crystal & space group & system & functional & result \\
\hline
tetragonal ordered Zr0.75Ti0.25N & I4/mmm, tetragonal & N-site C (next to 1 Ti and 5 Zr), substitution level 1/16 & r2SCAN & a-axis lattice constant 4.526 angstrom; lattice constant c 9.038 angstrom; mean dopant–neighbour distance over the 6 closest atoms 2.237 angstrom; volume change per atom 0.576 % \\
rhombohedral Cu3YSe3 & R-3, rhombohedral & Cu-site Ni, substitution level 1/12 & r2SCAN & a-axis lattice constant 6.934 angstrom; lattice constant c 19.82 angstrom; mean dopant–neighbour distance over the 7 closest atoms 2.621 angstrom; volume change per atom -0.362 % \\
tetragonal Pt7CaSb2P2 & I4/mmm, tetragonal & Sb-site In, substitution level 1/4 & r2SCAN & a-axis lattice constant 3.920 angstrom; lattice constant c 29.45 angstrom; mean dopant–neighbour distance over the 5 closest atoms 2.804 angstrom; volume change per atom -0.171 % \\
hexagonal ZnSc3O & P63/m, hexagonal & O-site N, substitution level 1/6 & r2SCAN & a-axis lattice constant 6.136 angstrom; lattice constant c 5.162 angstrom; mean dopant–neighbour distance over the 6 closest atoms 2.176 angstrom; volume change per atom 0.645 % \\
BaRhAl6 & P4/mmm & Si substituting for Al (next to 5 Al), 1 in 24 & r2SCAN & a-axis lattice constant 4.362 angstrom; lattice constant c 8.525 angstrom; mean dopant–neighbour distance over the 5 closest atoms 2.650 angstrom; volume change per atom -0.982 % \\
wurtzite InSb & P63mc & Ir substituting for In, 25% Ir & r2SCAN & a-axis lattice constant 4.518 angstrom; lattice constant c 7.303 angstrom; mean dopant–neighbour distance over the 4 closest atoms 2.606 angstrom; volume change per atom -8.341 % \\
orthorhombic WTi3 & Cmcm, orthorhombic & - & r2SCAN & a-axis lattice constant 6.637 angstrom; lattice constant b 8.995 angstrom; lattice constant c 4.429 angstrom; mass density 8.227 g cm⁻³; mean distance to the closest neighbouring atom 2.706 angstrom; minimum atomic pair distance r_min 2.684 angstrom \\
hexagonal GaZnTa4C2 & P-6m2, hexagonal & - & r2SCAN & a-axis lattice constant 3.111 angstrom; lattice constant c 13.56 angstrom \\
trigonal La2Ag2SiSn & P3m1, trigonal & - & PBEsol & a-axis lattice constant 4.636 angstrom; lattice constant c 7.757 angstrom; mass density 7.364 g cm⁻³; mean distance to the closest neighbouring atom 2.864 angstrom; minimum atomic pair distance r_min 2.712 angstrom \\
triclinic In4N2PAs & P1, triclinic & N-site O (site 1 of 2), substitution level 1/8 & r2SCAN & a-axis lattice constant 3.885 angstrom; lattice constant b 6.888 angstrom; lattice constant c 6.779 angstrom; volume change per atom 2.121 % \\
alpha-vanadium pentoxide & Pmmn, orthorhombic & vanadium-site Li, substitution level 1/8 & r2SCAN & a-axis lattice constant 3.485 angstrom; lattice constant b 11.68 angstrom; lattice constant c 4.572 angstrom; mean dopant–neighbour distance over the 5 closest atoms 2.040 angstrom; volume change per atom 4.258 % \\
monoclinic AgSrO2 & C2/m, monoclinic & Ag-site Hg (10-fold site), substitution level 1/6 & r2SCAN & a-axis lattice constant 7.248 angstrom; lattice constant b 9.582 angstrom; lattice constant c 3.586 angstrom; volume change per atom 0.997 % \\
monoclinic Au2Pd6V & C2/m, monoclinic & - & PBEsol & a-axis lattice constant 8.710 angstrom; lattice constant b 3.922 angstrom; lattice constant c 8.233 angstrom; mass density 13.47 g cm⁻³; mean distance to the closest neighbouring atom 2.697 angstrom; ∠(a, c) of the conventional cell 108.3 degrees \\
tetragonal CdSrCs2As2 & P-4m2, tetragonal & - & r2SCAN & a-axis lattice constant 5.018 angstrom; lattice constant c 8.592 angstrom; mass density 4.725 g cm⁻³; mean distance to the closest neighbouring atom 3.278 angstrom; Sr–neighbour distance averaged over the 4 closest atoms 2.998 angstrom \\
orthorhombic Sn4Cu11Ni & Pmm2, orthorhombic & - & r2SCAN & a-axis lattice constant 4.276 angstrom; lattice constant b 10.80 angstrom; lattice constant c 4.806 angstrom \\
orthorhombic Al3GaPd4La2 & C222, orthorhombic & - & r2SCAN & a-axis lattice constant 6.051 angstrom; lattice constant b 6.578 angstrom; lattice constant c 9.895 angstrom \\